Simulation summary

WC gives the (001) surface plane of Pt8 W1 (space group I4/mmm, tetragonal) (5.8 Å slab) a work function Φ of 5.30 eV. HSE06 hybrid DFT gives a Zr substitutional on Y (Zr(Y)) in Cu1 Se2 Y1 (space group P21/c, monoclinic) (sublattice concentration 1/8) a lattice parameter a of 6.638 angstrom, a unit-cell parameter b of 7.267 angstrom, a lattice parameter c of 7.005 angstrom, a mean distance between the dopant and its 11 nearest neighbours of 3.056 angstrom and a relative variation of the volume per atom of -1.050 %. BEEF-vdW predicts that the (10-10) surface plane of Al3 Hf2 Ru1 (space group P63/mmc, hexagonal) (13.6 Å slab) (remark: doubtful: it includes the strain energy of another functional's geometry) has a surface formation energy of 1.83 J m⁻². r²SCAN-L predicts that the (100) surface plane of Ca1 Ge1 Ir2 Si1 (space group P4/nmm, tetragonal) (8.3 Å slab) has an electronic DOS in a window of about ±0.2 eV centered on the Fermi energy of 0.418 states/eV per atom.